Computed values

At the PBEsol level, Mg/Ti co-substituted wurtzite AlN with cation-site fractions of 8.33% Mg and 8.33% Ti ((0001) film at -3% biaxial strain, one quasi-random Al40Mg4Ti4N48 cell, single domain) (remark: the same calculation in r2SCAN+rVV10 missed its lab check) shows a piezoelectric constant d33,f of a clamped film (along its normal) of 3.36 pm/V.
According to PBEsol, polar orthorhombic (Pca21) Hf0.5Zr0.5O2 with La on 6.25% of the cation sites and compensating vacancies on 1.56% of the O sites ((001) film at 0% biaxial strain, one quasi-random Hf15Zr15La2O63 cell, single domain, axis 1 the long one and 3 along the polarization as counted from fluorite) (remark: not checked against measurements) has a piezoelectric constant d33,f of a clamped film (along its normal) of -4.26 pm/V.
At the PBEsol level, polar orthorhombic (Pca21) HfO₂ with Sr on 3.12% of the cation sites and compensating vacancies on 1.56% of the O sites ((111) film at -2% biaxial strain, one quasi-random Hf31SrO63 cell, single domain, axis 1 the long one and 3 along the polarization as counted from fluorite) (remark: not checked against measurements) shows a piezoelectric constant d33,f of a clamped film (along its normal) of -3.49 pm/V.
At the r2SCAN level, Mg-substituted wurtzite ZnO (33.3% cation-site substitution) ((0001) film at 0% biaxial strain, one quasi-random Zn32Mg16O48 cell, single domain) (remark: the same calculation in r2SCAN+rVV10 missed its lab check) shows a piezoelectric constant d33,f of a clamped film (along its normal) of 7.05 pm/V.
At the r2SCAN level, polar orthorhombic (Pca21) ZrO2 with Ba on 6.25% of the cation sites and compensating vacancies on 3.12% of the O sites ((111) film at -2% biaxial strain, one quasi-random Zr30Ba2O62 cell, single domain, axis 1 the long one and 3 along the polarization as counted from fluorite) (remark: not checked against measurements) shows a piezoelectric constant d33,f of a clamped film (along its normal) of -12.11 pm/V.
At the LDA level, Mg/Zr co-substituted wurtzite AlN with cation-site fractions of 8.33% Mg and 8.33% Zr ((0001) film at 0% biaxial strain, one quasi-random Al40Mg4Zr4N48 cell, single domain) (remark: the same calculation in r2SCAN+rVV10 missed its lab check) shows a piezoelectric constant d33,f of a clamped film (along its normal) of 7.28 pm/V.
According to PBEsol, Sc-substituted wurtzite AlN (41.7% cation-site substitution) ((0001) film at +2% biaxial strain, one quasi-random Al28Sc20N48 cell, single domain) (remark: not checked against measurements; functionals disagree widely) has a piezoelectric constant d33,f of a clamped film (along its normal) of 46.02 pm/V.
At the PBEsol level, polar o-Hf₀.₅Zr₀.₅O₂ with 6.25% of the cations replaced by Ce ((001) film at +2% biaxial strain, one quasi-random Hf15Zr15Ce2O64 cell, single domain, axis 1 the long one and 3 along the polarization as counted from fluorite) (remark: not checked against measurements) shows a piezoelectric constant d33,f of a clamped film (along its normal) of -6.47 pm/V.
At the r²SCAN+rVV10 level, B/La co-substituted wurtzite AlN with cation-site fractions of 12.5% B and 12.5% La (stress-free, one quasi-random Al36B6La6N48 cell, single domain) (remark: this method missed its lab check) shows a piezoelectric constant d33,f of a clamped film (along c) of 5.71 pm/V.
At the r²SCAN+rVV10 level, La-doped wurtzite AlN with La on 16.7% of cation sites, filling adjacent (0001) planes one after another (stress-free, Al40La8N48 cell, single domain) (remark: this method missed its lab check) shows a piezoelectric constant d33,f of a clamped film (along c) of 4.73 pm/V.
At the HSE06 level, Pca2₁ Hf₀.₅Zr₀.₅O₂ with Al on 6.25% and W on 3.12% of the cation sites (stress-free, one quasi-random Zr15Hf14Al2WO64 cell, single domain, axis 1 the long one and 3 along the polarization as counted from fluorite) (remark: not checked against measurements) shows a piezoelectric constant d33,f of a clamped film (along c) of -5.54 pm/V.
At the r²SCAN+rVV10 level, polar orthorhombic (Pca21) ZrO2 with Ti on 6.25% of the cation sites ((111) film at -1% biaxial strain, one quasi-random Zr30Ti2O64 cell, single domain, axis 1 the long one and 3 along the polarization as counted from fluorite) (remark: not checked against measurements) shows a piezoelectric constant d33,f of a clamped film (along its normal) of -2.52 pm/V.